Calculated properties

[r2SCAN meta-GGA] O vacancy near the a-Al2O3/ZnO(11-20) interface, 3.5 Å into the amorphous Al2O3 from interface 2, at a site bonded to 3 Al (remark: one site in one model; one charge is only metastable; not converged with the cell's size; the same calculation in HSE06 missed its lab check): transition level above valence band of ZnO (+1/0) = 2.18 eV